| compound | space group | case | theory | remark | result |
|---|---|---|---|---|---|
| CCC(ads) → C2(ads) + C(ads) on Mo(110) | - | - | optB88-vdW//rev-vdW-DF2 | not checked against measurements | reaction energy at infinite separation of the adsorbed species -0.78 eV |
| rutile MgF2 | P42/mnm | W on Mg's site | r2SCAN meta-GGA | - | nearest-neighbour distance dNN of W (neighbour: F), charge +4 1.87 angstrom; W off-site displacement, q = +4 0.53 angstrom; nearest-neighbour distance dNN of W (neighbour: F), charge +3 1.86 angstrom; W off-site displacement, q = +3 0.00 angstrom; nearest-neighbour distance dNN of W (neighbour: F), charge +2 1.96 angstrom; W off-site displacement, q = +2 0.01 angstrom |
| formation of W(SiH3O)(OH)Cl2 from WO2Cl2 and SiH4 via gas-phase addition | - | - | PW6B95-D3(BJ)//ωB97X-D3(BJ) | not checked against measurements; strong spin-orbit coupling is left out | enthalpy of the singlet transition state relative to the separated reactants at 298 K 196.3 kJ mol⁻¹ |
| Al(CH3)3 adsorbed on Ru(0001) with an Al precoverage of 13.8 nm⁻² | - | in-plane cell area 1.02 nm² | optB88-vdW//rev-vdW-DF2 | the same calculation in rev-vdW-DF2 missed its lab check on clean surfaces; an adsorbed state may be short-lived | adsorbate binding energy (negative = attractive) -0.64 eV |